{"formula": "Al₂La", "sg": "No. 227", "case": "native aluminum interstitial", "xc": "PBEsol + transition-state theory with r2SCAN vibrations", "remark": "the same calculation in r2SCAN missed its lab check on diffusion in compounds; the barrier is too low for transition-state theory", "log10 of the defect's own diffusion coefficient in cm²/s at 300 °C": -4.0}
{"formula": "surface vacancy V_Rh on Rh/Si-terminated RhSi(100) (B20 structure)", "case": "bulk-terminated, minimum-surface-energy termination", "xc": "PBEsol + transition-state theory with r2SCAN vibrations", "remark": "the same calculation in r2SCAN missed its lab check on pure metals' adatoms", "log10 of the defect's own diffusion coefficient in cm²/s at 300 °C (along the faster of two perpendicular surface axes)": -21.4, "log10 of the surface mass-transport diffusivity δD in cm³/s at 100 °C (along the faster of two perpendicular surface axes, stoichiometric crystal)": -54.4, "log10 of the surface mass-transport diffusivity δD in cm³/s at 300 °C (along the faster of two perpendicular surface axes, stoichiometric crystal)": -38.3, "log10 of the surface mass-transport diffusivity δD in cm³/s at 400 °C (along the faster of two perpendicular surface axes, stoichiometric crystal)": -33.8}